{"formula": "HfMoN2", "sg": "No. 164", "xc": "r2SCAN+rVV10", "remark": "doubtful: it includes the strain energy of another functional's geometry", "ΔEf [eV per atom]": -1.08}
{"formula": "ordered Sc0.5Al0.5N", "sg": "No. 123", "xc": "PW91", "ΔEf [eV per atom]": -1.43}
{"formula": "ordered In0.5Al0.5P0.25Sb0.75", "sg": "No. 160", "xc": "DFT-LDA", "ΔEf [eV per atom]": -0.12}
{"formula": "TaOSe", "sg": "No. 65", "xc": "SevenNet-0 (machine-learned potential)", "ΔEf [eV per atom]": -1.58}